With r2SCAN+rVV10, we obtain for Zn_6/TaC(100) (clean surface) (most favorable lying-down configuration) a min. d(Zn–Zn), intracluster of 2.60 Å, a nearest-neighbor distance to a surface C atom of 2.16 Å, a sum of the Bader charges of the cluster atoms of 0.42 e, a net Hirshfeld spin moment of the cluster of 0.0 μB and an E$_{adh}$ (vs. isolated cluster at its as-adsorbed geometry, positive if bound) of 7.25 eV. Calculations on a cluster of 4 Zn atoms on W(110) precovered with 0.5 ML of O at threefold sites in a (2×1) pattern (most favorable lying-down configuration) with r2SCAN+rVV10 (remark: the flat form isn't level) yield a min. d(Zn–Zn), intracluster of 2.48 Å, a nearest-neighbor distance to a surface O atom of 2.05 Å, a sum of the Bader charges of the cluster atoms of 0.62 e, a net Hirshfeld spin moment of the cluster of 0.0 μB and an E$_{adh}$ (vs. isolated cluster at its as-adsorbed geometry, positive if bound) of 4.73 eV. Calculations on the Zn_6 cluster on a 1T-HfS$_{2}$ monolayer (most stable 3D or vertical isomer) with r2SCAN+rVV10 yield a min. d(Zn–Zn), intracluster of 2.39 Å, a nearest-neighbor distance to a surface S atom of 2.39 Å, a sum of the Bader charges of the cluster atoms of 1.38 e, a net Hirshfeld spin moment of the cluster of 0.0 μB and an E$_{adh}$ (vs. isolated cluster at its as-adsorbed geometry, positive if bound) of 3.33 eV.